{"formula": "the reaction CH3CH2CH2CH3* → CH3CH2CH2CH2* + H* on Ir(111)", "xc": "harmonic transition-state theory on RPBE//rev-vdW-DF2", "log10(k_rev/s⁻¹) at 300 °C, per site at unit coverages": 7.3, "log10 of the reaction probability per gas-surface collision at 300 °C": -13.5}
{"formula": "Mo(111) surface reaction step Al(CH3)2(s) + MoF6(s) → Al(CH3)2F(s) + MoF5(s), with (s) denoting an adsorbed surface species", "xc": "harmonic transition-state theory on RPBE//rev-vdW-DF2", "log10(k_rev/s⁻¹) at 300 °C, per site at unit coverages": -5.5}
{"formula": "reaction Co(EtCp)2* → Co(cyclo[C(CHCH3)CHCHCHCH])(EtCp)* + H* on Co(0001)", "xc": "harmonic transition-state theory on RPBE//rev-vdW-DF2", "log10(k_rev/s⁻¹) at 300 °C, per site at unit coverages": 13.1, "log10 of the reaction probability per gas-surface collision at 300 °C": -16.7}
{"formula": "H2O(ads) → OH(ads) + H(ads) on Ru(0001) at an O precoverage of 11.8 nm⁻²", "case": "supercell area of 1.02 nm²", "xc": "harmonic transition-state theory on optB88-vdW//rev-vdW-DF2", "remark": "the same calculation in rev-vdW-DF2 missed its lab check on clean surfaces' barriers", "log10(k_rev/s⁻¹) at 300 °C, per site at unit coverages": 9.4, "log₁₀ of the reaction probability per gas-surface collision at 300 °C, without blocking by the layer": -5.9}
{"formula": "reaction SiN(CH3)2* + H* → HN(CH3)2* + Si* on Si-terminated C54-TiSi2(111)", "xc": "harmonic transition-state theory on r²SCAN+rVV10//rev-vdW-DF2", "remark": "the same calculation in rev-vdW-DF2 missed its lab check on barriers; the surface itself rearranges; the saddle is only one stage's, and another may be higher; DFT didn't follow the whole path", "log10(k_rev/s⁻¹) at 300 °C, per site at unit coverages": 4.5}
{"formula": "reaction SiCH3* + H* → CH4* + Si* on Si-terminated tetragonal MoSi2(112) precovered with 14.5 O per nm²", "case": "supercell area of 1.24 nm²", "xc": "harmonic transition-state theory on optB88-vdW//rev-vdW-DF2", "remark": "the same calculation in rev-vdW-DF2 missed its lab check on clean surfaces' barriers; the surface itself rearranges; the layer rearranges into a higher form than its reference, and a lower one may exist; the layer has a lower arrangement that the search missed; may include a further rebuilding of the surface; the products may have a lower form, or attract", "log10(k_rev/s⁻¹) at 300 °C, per site at unit coverages": 3.1}
{"formula": "reaction Nb(cyclo[CCHCHCHCH])(Cp)* → Nb(Cp)* + cyclo[CCHCHCHCH]* on Si-terminated NbSi2(10-12)", "xc": "harmonic transition-state theory on optB88-vdW//rev-vdW-DF2", "remark": "the same calculation in rev-vdW-DF2 missed its lab check on barriers; the surface itself rearranges; the barrier may be far too high, as the path may not begin at the reactant's lowest pose", "log10(k_rev/s⁻¹) at 300 °C, per site at unit coverages": 1.4}
{"formula": "CNH(ads) → NH(ads) + C(ads) on mixed-terminated (Ni/Si) NiSi(111)", "xc": "harmonic transition-state theory on r²SCAN+rVV10//rev-vdW-DF2", "remark": "the same calculation in rev-vdW-DF2 missed its lab check on barriers; the surface itself rearranges", "log10(k_rev/s⁻¹) at 300 °C, per site at unit coverages": -4.6}
{"formula": "H-transfer step from adsorbed SiH2 to the Rh(111) surface, SiH2* → SiH* + H*", "xc": "harmonic transition-state theory on r²SCAN+rVV10//rev-vdW-DF2", "remark": "the same calculation in rev-vdW-DF2 missed its lab check on barriers; the slab's lower magnetic state isn't used; further bonds break past the saddle", "log10(k_rev/s⁻¹) at 300 °C, per site at unit coverages": 9.0}
{"formula": "formation of SiH* and H* from SiH2* on the Co/Si-terminated CoSi(100) slab at an initial coverage of 12.8 Si* per nm²", "case": "supercell area of 1.17 nm²", "xc": "harmonic transition-state theory on r²SCAN+rVV10//rev-vdW-DF2", "remark": "the same calculation in rev-vdW-DF2 missed its lab check on clean surfaces' barriers; the surface itself rearranges; the layer rearranges into a higher form than its reference, and a lower one may exist; the slab's lower magnetic state isn't used", "log10(k_rev/s⁻¹) at 300 °C, per site at unit coverages": 8.1}
{"formula": "reaction step RhF6* + Al(CH3CH(CH2)CH3)3* → RhF5* + Al(CH3CH(CH2)CH3)3F* on RhAl(110) with both Al and Rh in the terminating layer", "xc": "harmonic transition-state theory on rev-vdW-DF2", "remark": "this method missed its lab check on barriers; no saddle, as the path falls straight to the products; further bonds break past the saddle", "log10(k_rev/s⁻¹) at 300 °C, per site at unit coverages": -21.5}
{"formula": "PH* dissociation to H* and P* on δ-Ni2Si(100) with Ni termination (indexed with b < a < c)", "xc": "harmonic transition-state theory on rev-vdW-DF2", "remark": "this method missed its lab check on barriers; the surface itself rearranges", "log10(k_rev/s⁻¹) at 300 °C, per site at unit coverages": 9.2}
{"formula": "reaction Cu(acac)2* + H* → Cu(acac)* + Hacac* on Al-terminated θ-CuAl2(001)", "case": "Hacac: acetylacetone (enol), acac: acetylacetonate", "xc": "harmonic transition-state theory on r²SCAN+rVV10//rev-vdW-DF2", "remark": "the same calculation in rev-vdW-DF2 missed its lab check on barriers; the surface itself rearranges; the barrier may be far too high, as the path may not begin at the reactant's lowest pose", "log10(k_rev/s⁻¹) at 300 °C, per site at unit coverages": -5.9}
{"formula": "dissociation step Mo(NH3)F6(ad) → MoF6(ad) + NH3(ad) on β-Mo2N(001) with mixed Mo/N termination", "xc": "harmonic transition-state theory on optB88-vdW//rev-vdW-DF2", "remark": "the same calculation in rev-vdW-DF2 missed its lab check on barriers; the program warned about an electronic state; a lower minimum than the products' lies just after the saddle", "log10(k_rev/s⁻¹) at 300 °C, per site at unit coverages": 5.4}
{"formula": "conversion of Ti(CH3)2* and H* to Ti(CH3)* and CH4* on the Si-terminated (210) facet of TiSi (unit cell with b < c < a)", "xc": "harmonic transition-state theory on RPBE//rev-vdW-DF2", "remark": "the saddle is only one stage's, and another may be higher; DFT didn't follow the whole path", "log10(k_rev/s⁻¹) at 300 °C, per site at unit coverages": 8.2}
{"formula": "loss of one Cl atom from adsorbed AlClI2 to the Al/Ni-terminated NiAl(110) surface, leaving AlI2* and Cl*", "xc": "harmonic transition-state theory on r²SCAN+rVV10//rev-vdW-DF2", "remark": "the same calculation in rev-vdW-DF2 missed its lab check on barriers", "log10(k_rev/s⁻¹) at 300 °C, per site at unit coverages": 10.2, "log10 of the reaction probability per gas-surface collision at 300 °C": 0.0}
{"formula": "the reaction SiC* → C* + Si* on Si-terminated TaSi2(10-12)", "xc": "harmonic transition-state theory on r²SCAN+rVV10//rev-vdW-DF2", "remark": "the same calculation in rev-vdW-DF2 missed its lab check on barriers; the surface itself rearranges; the saddle has no imaginary mode on a rigid slab", "log10(k_rev/s⁻¹) at 300 °C, per site at unit coverages": 10.1}
{"formula": "I-transfer step from adsorbed Al(CH3)I2 to the Cu(111) surface, Al(CH3)I2* → Al(CH3)I* + I*", "xc": "harmonic transition-state theory on optB88-vdW//rev-vdW-DF2", "remark": "the same calculation in rev-vdW-DF2 missed its lab check on barriers; a bond is so stretched that an adsorbate may be little more than its pieces", "log10(k_rev/s⁻¹) at 300 °C, per site at unit coverages": 12.1}
{"formula": "elementary step TiBr4* + AlH3* → AlH3Br* + TiBr3* on the Al-terminated (110) surface of γ-TiAl", "xc": "harmonic transition-state theory on RPBE//rev-vdW-DF2", "remark": "a bond is so stretched that an adsorbate may be little more than its pieces; may include the slab's own magnetism; a lower path, on which other bonds change too, may exist", "log10(k_rev/s⁻¹) at 300 °C, per site at unit coverages": 0.4}
{"formula": "the reaction AlH(CH3)* → AlH* + CH3* on Al/Ir-terminated IrAl(110)", "xc": "harmonic transition-state theory on rev-vdW-DF2", "remark": "this method missed its lab check on barriers; the barrier may be far too high, as the path may not begin at the reactant's lowest pose; an earlier saddle may be higher", "log10(k_rev/s⁻¹) at 300 °C, per site at unit coverages": 7.0}
{"formula": "surface step SiCl3N(CH3)2(ads) → N(CH3)2(ads) + SiCl3(ads) on CsCl-structured RuSi(110) with mixed Ru/Si termination", "xc": "harmonic transition-state theory on RPBE//rev-vdW-DF2", "remark": "only an estimate, as no saddle converged", "log10(k_rev/s⁻¹) at 300 °C, per site at unit coverages": -5.8, "log10 of the reaction probability per gas-surface collision at 300 °C": -26.4}
{"formula": "the reaction cyclo[CH(CH2CH3)CH2CH2CH2CH2]* → cyclo[C(CH2CH3)CH2CH2CH2CH2]* + H* on Si-terminated NiSi2(111)", "xc": "harmonic transition-state theory on RPBE//rev-vdW-DF2", "log10(k_rev/s⁻¹) at 300 °C, per site at unit coverages": -1.5, "log10 of the reaction probability per gas-surface collision at 300 °C": -23.3}
{"formula": "AlH(N(CH3)3)* → Al(N(CH3)3)* + H* on Pt(111)", "xc": "harmonic transition-state theory on rev-vdW-DF2", "remark": "this method missed its lab check on barriers; the saddle is mainly another motion than the bond's breaking", "log10(k_rev/s⁻¹) at 300 °C, per site at unit coverages": 5.6}
{"formula": "ligand detachment step on RuAl(100) with Al termination (Ru(CH3CH(CH2)CH3)Cl3* → RuCl3* + CH3CH(CH2)CH3*)", "xc": "harmonic transition-state theory on rev-vdW-DF2", "remark": "this method missed its lab check on barriers; a bond is so stretched that an adsorbate may be little more than its pieces", "log10(k_rev/s⁻¹) at 300 °C, per site at unit coverages": 3.7}
{"formula": "H atom transfer from adsorbed CH2C to the Si-terminated (112) surface of tetragonal WSi2, leaving CHC*", "xc": "harmonic transition-state theory on r²SCAN+rVV10//rev-vdW-DF2", "remark": "the same calculation in rev-vdW-DF2 missed its lab check on barriers", "log10(k_rev/s⁻¹) at 300 °C, per site at unit coverages": 1.1}
{"formula": "the reaction Ti(CH3CH(CH3)O)3N* → Ti(CH3CH(CH3)O)3* + N* on N/Ti-terminated TiN(100)", "xc": "harmonic transition-state theory on rev-vdW-DF2", "remark": "this method missed its lab check on barriers; the saddle has no imaginary mode on a rigid slab; a lower minimum than the products' lies just after the saddle", "log10(k_rev/s⁻¹) at 300 °C, per site at unit coverages": 11.8}
{"formula": "loss of a single Cl ligand (Al(acac)Cl2* → Al(acac)Cl* + Cl*) on CoAl(110) with mixed Al/Co termination", "case": "acac: acetylacetonate", "xc": "harmonic transition-state theory on RPBE//rev-vdW-DF2", "remark": "the program warned about an electronic state; the saddle has no imaginary mode on a rigid slab", "log10(k_rev/s⁻¹) at 300 °C, per site at unit coverages": 7.5}